First-principles data

crystal, case, method, remark, "adsorption energy prior to reaction, negative for binding [eV]", "reaction energy ΔE, separated reactants → separated products [eV]", "E(adsorbed products) − E(separated reactants), before desorption [eV]", desorption energy of the gaseous product [eV]
Si(001)-(2×1)-H surface with SB steps (unrebonded), "reaction BH3(g) + H* → BH2* + H2(g) (exchange with a surface group; the two bonds swap partners) at a surface Si atom at a step's edge, 4.73 nm² cell", r2SCAN+rVV10, not checked against measurements, -0.84, -0.09, -0.11, 0.02